DFT results

compound  symmetry  case  theory  remark  computed energy band gap [eV]  experiment
PdAuPtSn2  No. 156  -  hybrid DFT (HSE06)  -  0.0  -
Ba2CaB2O6  No. 12  -  DFT-PBEsol  -  4.2  -
MnFePtAl  No. 216  -  hybrid DFT (HSE06)  -  0.0  -
ZrAs2O6F2  No. 164  -  DFT (r2SCAN)  -  4.6  -
InGaPAs  No. 156  -1.6% biaxial strain in the (10-10) plane  PBEsol+D3(BJ)  doubtful: the gap is so narrow that the bands may be crossed or inverted  0.1  -
ordered Mg0.2Cd0.8Se  No. 119  -  WC  -  0.9  -
tetragonal hafnium oxide  -  +3% uniaxial strain along [001]  hybrid DFT (HSE06)  -  6.4  unstrained HfO2 (monoclinic, P21/c): band gap 5.7 eV
ZrVSe3Te  No. 156  -  HSE12  -  0.0  -